## ScSnO2 in R-3m, Mn substituting for Sn, 1 in 7
r²SCAN+rVV10 results
remark: doubtful
substitution energy: -1.00 eV

## In2SiS3 in P-1
r²SCAN+rVV10 results
remark: doubtful: it includes the strain energy of another functional's geometry
formation energy: -0.61 eV per atom

## MgLa2Y in C2/m, neutral Y vacancy, 32-atom cell, from the pure elements
DFT-LDA results
remark: doubtful: it includes the strain energy of another functional's geometry
formation energy: 1.67 eV

## Mn2IrAl in F-43m, (1 1 0)-oriented surface, 8.3 Å slab
r2SCAN meta-GGA results
density of states within about 0.2 eV of the Fermi level: 0.412 states/eV per atom
spin polarisation near the Fermi level: 4.04 %
largest spin moment on one atom: 4.191 μB

## LaAuO in P4/nmm, (1 0 1)-oriented surface, 7.0 Å slab
r²SCAN+D3(BJ)-ATM results
ionization potential: 4.05 eV

## CoSn4 in I41/acd, (110) surface, 6.5 Å film
DFT (PBEsol) results
density of states within about 0.2 eV of the Fermi level: 0.723 states/eV per atom

## Fe4Pt2Pd3 in C2/m, (1 0 0)-oriented surface, 12.0 Å slab
DFT (PBEsol) results
net magnetic moment: 1.56 μB per atom

## CaPdBi, film, in (110) orientation,, approximately 7 Å thick, with Sr on the outermost Ca sites
HSE06 hybrid DFT results
remark: doubtful
density of states within about 0.2 eV of the Fermi level: 0.592 states/eV per atom